WIn6O12 (R-3, rhombohedral), temperature: 300; Boltzmann equation in PET-MAD, on a structure that the potential relaxed and DFT didn't; average lattice thermal conductivity at room temperature from the Boltzmann transport equation with a machine-learned potential 3.00 W/(m K); maximum directional lattice thermal conductivity κ_lat at room temperature (BTE with MLIP force constants) 3.90 W/(m K); lattice thermal conductivity along the least conductive direction at room temperature (BTE, machine-learned potential) 2.56 W/(m K); ratio of largest to smallest principal lattice thermal conductivity at room temperature from the phonon Boltzmann equation with a machine-learnt potential 1.52; Tr(κ_L)/3 of the isotope-pure crystal at room temperature from the phonon Boltzmann equation with an ML interatomic potential 3.01 W/(m K); MLIP-BTE average phonon linewidth normalized by frequency at room temperature 3.93 %